Computed values

## tetragonal Ti10ZnSb5 (I422)
r2SCAN meta-GGA results
mean Bader basin volume (Ti): 12.8 Å³
mean Bader basin volume (Zn): 19.0 Å³
mean Bader basin volume (Sb): 28.2 Å³

## orthorhombic Ba2ScAs2 (Ibam)
HSE06 hybrid DFT results
calculated band gap: 0.00 eV

## monoclinic In5Al (Cm)
r2SCAN meta-GGA results
mean Bader charge (In): -0.05 e
mean Bader charge (Al): 0.27 e

## monoclinic K2CeScSe4 (P2/m)
r²SCAN+rVV10 results
magnetisation: 0.051 T

## orthorhombic Ba2Fe6O11 (Pnnm)
r²SCAN+U results
electron mass (along a): 22 m_e

## LaMgZn2Ge2 (P-3m1)
r2SCAN meta-GGA results
mean interband ε2 from 800 to 2500 nm: 24

## Cr5Al8 (R3m)
r2SCAN meta-GGA results
log moment slope with log volume: 1.56
hydrostatic bulk modulus: 90.9 GPa

## hexagonal BaGa5 (P6/mmm)
r2SCAN meta-GGA results
remark: metallic, and in good metals electrons carry most of the heat
electronic thermal conductivity by Wiedemann Franz at 300 K (PBEsol): 19 W/(m K)
bulk over shear modulus: 4.13
longitudinal sound speed: 3.16 km/s
transverse sound speed: 1.35 km/s
mean sound speed: 1.53 km/s
Debye temperature: 161 K
minimum lattice thermal conductivity: 0.41 W/(m K)